| formula | symmetry | case | theory | remark | result |
|---|---|---|---|---|---|
| Si2N2O (disilicon dinitride oxide) | Cmc21, orthorhombic | -4.5% biaxial strain in the (010) plane, other dimensions held | DFT (r2SCAN) | - | strain energy per atom 53.79 meV atom⁻¹; ⟨σ∥⟩ (tension positive) -16.58 GPa |
| YAlF6 | Fm-3m, cubic | +3% biaxial strain in the (001) plane | revTPSS | - | strain energy per atom 18.39 meV atom⁻¹; ⟨σ∥⟩ (tension positive) 6.536 GPa |
| HfSe2 | R-3m | -1.5% biaxial strain in the (0001) plane | SCAN+rVV10 | - | strain energy per atom 5.660 meV atom⁻¹; ⟨σ∥⟩ (tension positive) -2.297 GPa |
| B1 indium arsenide | - | -1.5% uniaxial strain along [110] | PET-MAD-S 1.6 (machine-learned potential) | - | strain energy per atom 0.998 meV atom⁻¹; uniaxial tensile stress (negative in compression) -0.978 GPa |
| BaTa2O6 (barium metatantalate) | P-31m, trigonal | +3% biaxial strain in the (11-20) plane, other dimensions held | SevenNet-l3i5 (machine-learned potential) | - | strain energy per atom 17.19 meV atom⁻¹; ⟨σ∥⟩ (tension positive) 5.277 GPa |
| ZrTi2Pt3Si3 | P3m1, trigonal | +1% biaxial strain in the (0001) plane | DFT (PBEsol) | - | strain energy per atom 3.327 meV atom⁻¹; ⟨σ∥⟩ (tension positive) 3.051 GPa |
| Zr2N2O | I4/mmm, tetragonal | +1.6% biaxial strain in the (001) plane | LAK | - | strain energy per atom 5.413 meV atom⁻¹; ⟨σ∥⟩ (tension positive) 3.167 GPa |
| β-Ga2O3 | C2/m | -1.6% uniaxial strain along [100] | GFN1-xTB (tight binding) | - | strain energy per atom 0.867 meV atom⁻¹; uniaxial tensile stress (negative in compression) -1.601 GPa |
| ScAl2N3 | I-4m2, tetragonal | +2% uniaxial strain along [001], other dimensions held | BEEF-vdW | - | strain energy per atom 3.435 meV atom⁻¹; uniaxial tensile stress (negative in compression) 4.764 GPa |
| SnPt2S4Se2 | P3m1, trigonal | +3% uniaxial strain along [1-100], other dimensions held | r2SCAN+D3(BJ) | - | strain energy per atom 9.797 meV atom⁻¹; uniaxial tensile stress (negative in compression) 4.886 GPa |
| ordered Zn0.5Hg0.5S | Pmn21, orthorhombic | +1.5% biaxial strain in the (001) plane | DFT (PBEsol) | - | strain energy per atom 3.254 meV atom⁻¹; ⟨σ∥⟩ (tension positive) 1.541 GPa |
| Ga4N3As | P3m1, trigonal | -1.5% biaxial strain in the (10-10) plane | r2SCAN+D3(BJ)-ATM | doubtful | strain energy per atom 4.875 meV atom⁻¹ |
| AgZn2GaSe4 | I-42m, tetragonal | -1.2% uniaxial strain along [110] | Hartree-Fock | - | strain energy per atom 0.771 meV atom⁻¹; uniaxial tensile stress (negative in compression) -0.771 GPa |
| chalcopyrite silver aluminum telluride | - | +1.6% biaxial strain in the (110) plane, other dimensions held | AM05 | - | strain energy per atom 4.969 meV atom⁻¹; ⟨σ∥⟩ (tension positive) 1.604 GPa |
| ZrFeRhGa | F-43m, cubic | -0.75% biaxial strain in the (001) plane | MACE-MPA-0 (machine-learned potential) | - | strain energy per atom 0.979 meV atom⁻¹; ⟨σ∥⟩ (tension positive) -1.367 GPa |
| ordered BeS0.5Se0.5 | P-4m2, tetragonal | +1.6% uniaxial strain along [110], other dimensions held | DFT (r2SCAN) | - | strain energy per atom 1.757 meV atom⁻¹; uniaxial tensile stress (negative in compression) 2.334 GPa |